Q: What does r2SCAN+rVV10 give for ordered Zn0.5Hg0.5I2 [P-4m2] (uniaxially strained by -0.8% along [100])?
A: The calculated E_gap is 1.97 eV.